## bare Ge(100), with buckled dimers (p(2×2)), one impact of a neutral 25 eV Ar atom, incident along the normal, on a line that passes 1.00 Å from Ge 1.6 Å below the top and 1.57 Å from Ge 3.0 Å below the top, slab at 0 K, depths below the host's highest atom, negative above it
r²SCAN molecular dynamics results
remark: one trajectory, not a mean
E$_{kin}$ of the slab at 1.2 fs: 0.00 eV
E$_{kin}$ of the slab at 7.1 fs: 0.00 eV
E$_{kin}$ of the slab at 13 fs: 0.00 eV
E$_{kin}$ of the slab at 19 fs: 0.01 eV
E$_{kin}$ of the slab at 25.4 fs: 0.21 eV
E$_{kin}$ of the slab at 32.9 fs: 2.62 eV